Simulation summary

formula & symmetry & system & theory & result \\
\hline
Ti₂CN & I4₁/amd, tetragonal & tin diffusion via vacancies, ordered compound, not a random alloy, X_Ti–V_Ti pair (X = migrating atom) & r²SCAN & Bader charge of Sn (in the lowest state) 1.97 e; magnetic moment of Sn (in the lowest state) 0 μB; relaxation volume (in the lowest state) 4.5 Å³; shortest Sn-C distance (in the lowest state) 2.13 Å; shortest Sn-N distance (in the lowest state) 2.21 Å \\
ZnO & - & silver replacing zinc complexed with tin replacing zinc (Ag_Zn–Sn_Zn), charge +1, atom: Sn with 5 O at 1.97 to 2.11 Å, part of the defect & r²SCAN & Bader charge of Sn (ground state) 2.40 e \\